Calculated properties

Crystal & Space group & System & Functional & Remark & Result \\
\hline
4H-silicon carbide & - & Sc-Sc pair (Sc$_\text{Si}$–Sc$_\text{Si}$), 4H polytype, charge -1, spin 1/2, on the quasi-cubic site of Si and the quasi-cubic site of Si, about C1 symmetry, nucleus: C with 4 Si at 1.89 to 1.92 Å, 3.02 Å from the atom with the most spin & r²SCAN on HSE06 geometries & in a test radical the isotropic part was over 25% off the all-electron value & ¹³C Fermi contact term a 10.6 MHz; axial component b of the carbon-13 hyperfine tensor (A∥ = a + 2b) 3.91 MHz \\
carbon (C) & Fd-3m & N-Al pair (N$_\text{C}$–Al$_\text{C}$), charge +1, spin 1/2, about Cs symmetry, nucleus: C with 4 C at 1.49 to 1.56 Å, 1.49 Å from the atom with the most spin, mean of 2 alike & hybrid DFT (HSE06) & probably depends on the cell's size & ¹³C Fermi contact term a -6.49 MHz; axial component b of the carbon-13 hyperfine tensor (A∥ = a + 2b) 2.05 MHz; spin density integrated over the atom's Voronoi cell 0.008 electrons; local s-channel spin population (PAW-sphere projection) -0.001 electrons; PAW-sphere p spin population of the atom 0.004 electrons \\
β-silicon nitride & - & Si-C pair (Si$_\text{N}$–C$_\text{N}$), charge +1, spin 1/2, on the N site with 3 Si at a mean 1.73 Å and the N site with 3 Si at a mean 1.73 Å, about C1 symmetry, nucleus: C with 4 Si at 1.86 to 1.88 Å, part of the defect, 1.88 Å from the atom with the most spin & DD-PBE0 on HSE06 geometries & this charge is never the stable one & ¹³C Fermi contact term a -4.01 MHz; axial component b of the carbon-13 hyperfine tensor (A∥ = a + 2b) 0.89 MHz; spin density integrated over the atom's Voronoi cell 0.002 electrons \\
c-boron nitride & - & C-C pair (C$_\text{N}$–C$_\text{N}$), charge +1, spin 1/2, about C2v symmetry, nucleus: C with 3 B at 1.57 to 1.59 Å, part of the defect and with the most spin, mean of 2 alike & r²SCAN on HSE06 geometries & in a test radical the isotropic part was over 25% off the all-electron value & ¹³C Fermi contact term a 17.8 MHz; axial component b of the carbon-13 hyperfine tensor (A∥ = a + 2b) 17.7 MHz \\
sapphire (alumina) & - & F-C pair (F$_\text{O}$–C$_\text{O}$), charge 0, spin 1/2, about C1 symmetry, nucleus: C with 4 Al at 1.90 to 1.97 Å, part of the defect and with the most spin & PBEsol on HSE06 geometries & - & ¹³C Fermi contact term a 33.8 MHz; axial component b of the carbon-13 hyperfine tensor (A∥ = a + 2b) 61.7 MHz; spin density integrated over the atom's Voronoi cell 0.698 electrons \\